Ga$_2$Au$_3$Ca$_3$ (Cmcm); DFT-r2SCAN; reflectance (450 nm) 56 %; reflectance (550 nm) 62 %; reflectance (633 nm) 63 %; reflectance (650 nm) 63 %
In$_3$Cu (Pnma); DFT-r2SCAN; reflectance (450 nm) 87 %; reflectance (550 nm) 87 %; reflectance (633 nm) 87 %; reflectance (650 nm) 87 %
IrRu (P$\bar{6}$m2); DFT-r2SCAN; reflectance (450 nm) 70 %; reflectance (550 nm) 70 %; reflectance (633 nm) 66 %; reflectance (650 nm) 66 %
LaPd2CuGa2 (Cmmm); DFT-r2SCAN; reflectance (450 nm) 45 %; reflectance (550 nm) 53 %; reflectance (633 nm) 58 %; reflectance (650 nm) 59 %
Al$_3$Ga$_2$Zr (C2/c); DFT-r2SCAN; reflectance (450 nm) 63 %; reflectance (550 nm) 62 %; reflectance (633 nm) 61 %; reflectance (650 nm) 62 %
Al$_4$Ga$_3$MgBa$_2$ (P$\bar{4}$m2); DFT-r2SCAN; reflectance (450 nm) 61 %; reflectance (550 nm) 59 %; reflectance (633 nm) 59 %; reflectance (650 nm) 58 %
Ga$_3$Ir$_4$TiLa$_2$ (P$\bar{4}$m2); DFT-r2SCAN; reflectance (450 nm) 51 %; reflectance (550 nm) 49 %; reflectance (633 nm) 48 %; reflectance (650 nm) 49 %
BiAg$_4$Mg (F$\bar{4}$3m); DFT-r2SCAN; reflectance (450 nm) 58 %; reflectance (550 nm) 66 %; reflectance (633 nm) 65 %; reflectance (650 nm) 64 %
Ni$_2$TbB$_2$ (C2/c); DFT-r2SCAN; reflectance (450 nm) 44 %; reflectance (550 nm) 52 %; reflectance (633 nm) 50 %; reflectance (650 nm) 52 %
Pd$_3$Ge (Pm$\bar{3}$m); DFT-r2SCAN; reflectance (450 nm) 65 %; reflectance (550 nm) 68 %; reflectance (633 nm) 68 %; reflectance (650 nm) 67 %
Zn$_4$ZrLa (P6/mmm); DFT-r2SCAN; reflectance (450 nm) 50 %; reflectance (550 nm) 52 %; reflectance (633 nm) 50 %; reflectance (650 nm) 50 %
Ir$_3$RuLa$_2$P$_4$ (P$\bar{4}$m2); DFT-r2SCAN; reflectance (450 nm) 42 %; reflectance (550 nm) 44 %; reflectance (633 nm) 43 %; reflectance (650 nm) 43 %
Zn$_2$Ni$_5$As (I4/mmm); DFT-r2SCAN; reflectance (450 nm) 47 %; reflectance (550 nm) 59 %; reflectance (633 nm) 65 %; reflectance (650 nm) 66 %
Zn$_4$Cu$_8$La (I4/mmm); DFT-r2SCAN; reflectance (450 nm) 57 %; reflectance (550 nm) 64 %; reflectance (633 nm) 74 %; reflectance (650 nm) 75 %
FeCeBa$_2$O$_6$ (Fm$\bar{3}$m); r2SCAN+U; reflectance (450 nm) 22 %; reflectance (550 nm) 18 %; reflectance (633 nm) 14 %; reflectance (650 nm) 13 %
NiAs-type BiRh; DFT-r2SCAN; reflectance (450 nm) 41 %; reflectance (550 nm) 49 %; reflectance (633 nm) 57 %; reflectance (650 nm) 59 %
AlPd$_6$Ba$_2$As (R$\bar{3}$m); DFT-r2SCAN; reflectance (450 nm) 51 %; reflectance (550 nm) 51 %; reflectance (633 nm) 49 %; reflectance (650 nm) 48 %
Pd$_2$NiSc$_4$ (R$\bar{3}$m); DFT-r2SCAN; reflectance (450 nm) 35 %; reflectance (550 nm) 39 %; reflectance (633 nm) 51 %; reflectance (650 nm) 53 %
Mg2Pd5Bi (I4/mmm); DFT-r2SCAN; reflectance (450 nm) 57 %; reflectance (550 nm) 61 %; reflectance (633 nm) 63 %; reflectance (650 nm) 63 %
Hf4CuAu (P4/mmm); DFT-r2SCAN; reflectance (450 nm) 51 %; reflectance (550 nm) 50 %; reflectance (633 nm) 49 %; reflectance (650 nm) 50 %
BaRh2Zn5 (Immm); DFT-r2SCAN; reflectance (450 nm) 55 %; reflectance (550 nm) 58 %; reflectance (633 nm) 64 %; reflectance (650 nm) 64 %
GaZr$_4$C$_2$ (Cmcm); DFT-r2SCAN; reflectance (450 nm) 44 %; reflectance (550 nm) 42 %; reflectance (633 nm) 43 %; reflectance (650 nm) 44 %
Ga$_4$PtPd$_2$Ba (R$\bar{3}$m); DFT-r2SCAN; reflectance (450 nm) 35 %; reflectance (550 nm) 59 %; reflectance (633 nm) 64 %; reflectance (650 nm) 64 %
SnInHf$_6$ (P4/mmm); DFT-r2SCAN; reflectance (450 nm) 50 %; reflectance (550 nm) 51 %; reflectance (633 nm) 64 %; reflectance (650 nm) 64 %